DFT results

stishovite (silica) was studied in PBE, where its ΔE relative to P3221 equals 190.8 meV atom⁻¹.